Al$_2$HfSi (112) [#139]
functional: r2SCAN
work function: 4.28 eV

Li$_2$SiTeSe$_2$ [#36]
functional: an optimally tuned hybrid with spin-orbit coupling
computed band gap: 3.35 eV

Y2Pd [Fd-3m], no spin
functional: r2SCAN
volume: 25.1 Å³/atom

AlRb$_3$P$_2$ [#72]
functional: r2SCAN+rVV10
magnetic moment: 0.00 μB/atom

Fe$_7$Mn$_2$Si$_3$ (100) [#11]
functional: r2SCAN
work function: 3.64 eV

TaZr$_2$Mg$_2$LiN$_6$ [#43]
functional: r2SCAN
volume: 11.0 Å³/atom

In$_2$Pd$_2$Rh$_3$Li$_3$ [#166]
functional: r2SCAN
volume: 14.6 Å³/atom

Be$_2$Zn$_{25}$S$_{26}$ (112) [#44]
functional: r2SCAN
surface energy: 0.54 J/m2

Li12HgCd5S12 [C2]
functional: derived from HSE06, and from the study of doping limits (r2SCAN+rVV10, against HSE06's band edges)
span between the two doping limits: 0.89 eV

Zn4GaAl5S12 [P1]
functional: HSE06
formation energy: -1.06 eV/atom

Ta$_{13}$C$_{12}$Sb [#166]
functional: r2SCAN
volume: 11.8 Å³/atom

KB4CN3 [P-6m2], (0001) surface
functional: r2SCAN
ionization potential: 0.98 eV

pyrochlore Y$_2$Ge$_2$O$_7$, substitutional phosphorus impurity at the germanium site
functional: the study of a defect in HSE06 (on r2SCAN's structures)
defect's acceptor level by HSE06, above the valence-band top: 4.80 eV
defect's deepest level by HSE06, from the nearer band edge: 0.40 eV
P's donor level below the conduction-band bottom, by HSE06: 0.40 eV

PaGaO$_4$ [#13]
functional: r2SCAN
bulk modulus: 182 GPa

TlY3O6 [R-3]
functional: r2SCAN
electron self-trapping energy: 0.61 eV
depth of the self-trapped electron's level: 1.80 eV
self-trapping energy of an electron on a metal or metalloid: 0.61 eV

Ni$_7$Si [#123]
functional: r2SCAN
bulk modulus: 227 GPa

KBa8Cu3(AsO4)7(SO4) [P1]
functional: r2SCAN+U
remark: the magnetic order is undecided
magnetic moment: 0.02 μB/atom

CeTb3Se6 [R3]
functional: r2SCAN
remark: 4f moments left out
largest atomic moment: 1.02 μB
magnetisation: 0.00 T
lead of parallel spins over the best other order: -2 meV per magnetic atom

Ga$_2$O$_3$ [#62], hydrogen in an interstitial position
functional: the study of a defect in DD-RSH-CAM (on r2SCAN+rVV10's structures)
interstitial hydrogen's donor level below the conduction-band bottom, by DD-RSH-CAM: 0.26 eV
defect's acceptor level by DD-RSH-CAM, above the valence-band top: 5.50 eV
defect's deepest level by DD-RSH-CAM, from the nearer band edge: 0.26 eV

W$_{12}$In$_{11}$CuO$_{48}$ [#1]
functional: HSE06
remark: the magnetic order is undecided
magnetic moment: 0.00 μB/atom

BeZn$_2$MgTe$_4$ [#31]
functional: HSE06
computed band gap: 2.71 eV

MgCdS2 [P-4m2]
functional: HSE06
computed least direct gap: 3.16 eV
computed band gap with spin-orbit coupling: 3.14 eV

Ca4Ir7As6 [Im-3m], (111) surface
functional: r2SCAN
adsorption energy of whole CH4 in r2SCAN: -0.20 eV

CaBaLiRbH$_6$ [#216]
functional: r2SCAN
density: 2.95 g/cm³
cohesive energy: 2.54 eV/atom